DFT results

Compound; Case; Method; Remark; Result
W substituting for In, with H added, near the a-HfO2/a-In3GaZn2O8 interface; in the amorphous In3GaZn2O8, 1.3 Å away from interface 1; HISS; "one site in one model; includes a wider rearrangement of the stack; its depth differs with its charge; not checked against measurements"; "binding energy (positive if bound) relative to a free H atom (charge +3 before and after) 2.90 eV; binding energy (positive if bound) relative to a free H atom (Fermi level at the VBM of amorphous In3GaZn2O8) 5.62 eV; binding energy (positive if bound) relative to a free H atom (Fermi level at mid-gap of amorphous In3GaZn2O8) 4.03 eV; binding energy (positive if bound) relative to a free H atom (Fermi level at the CBM of amorphous In3GaZn2O8) 2.48 eV"
near-interfacial V_O defect with one H atom added, a-SiO2 on a-InGaZnO4; in the amorphous SiO2, 0.3 Å away from interface 1; HSE06; "one site in one model; a nearby site is lower; a lower state of another sort isn't counted; the passivant doesn't stay bonded at the defect; its depth differs with its charge; not checked against measurements"; "binding energy (positive if bound) relative to a free H atom (Fermi level at the VBM of amorphous InGaZnO4) 5.05 eV; binding energy (positive if bound) relative to a free H atom (Fermi level at mid-gap of amorphous InGaZnO4) 3.74 eV"
N on O's site with added H near the interface of amorphous HfO2 on amorphous InGa3Zn2O8; 6.4 Å into the amorphous InGa3Zn2O8 from interface 1; HISS; "one site in one model; includes a wider rearrangement of the stack; its depth differs with its charge; not checked against measurements"; binding energy (positive if bound) relative to a free H atom (Fermi level at the VBM of amorphous InGa3Zn2O8) 6.50 eV
N on O's site with added H near the interface of amorphous Al2O3 on amorphous InGaZnO4; 2.7 Å into the amorphous InGaZnO4 from interface 2; r2SCAN; "one site in one model; not checked against measurements"; binding energy (positive if bound) relative to a free H atom (charge 0 before and after) 4.50 eV